formula, space group, method, remark, total magnetic moment per atom [μ_B/atom]
Li4BiCuS4, P-3m1, r²SCAN+D4, -, 0.0
TlInCl2, Pnma, r²SCAN+rVV10, -, 0.0
hexagonal Br₃CsNb, "P6₃/mmc, no. 194", r²SCAN, -, 0.0
orthorhombic GdNaSe₄Si, "Pnma, no. 62", r²SCAN, -, 0.0
AgYSe2, P-3m1, GGA-PBEsol, -, 0.0
rhombohedral BaGeMg₄Sb₂, "R3m, no. 160", HSEsol, -, 0.0
hexagonal dysprosium aluminate, "P6₃cm, no. 185", r²SCAN+rVV10, 4f moments left out, 0.0
monoclinic CdS₄SnSr₂, "Pm, no. 6", r²SCAN, -, 0.0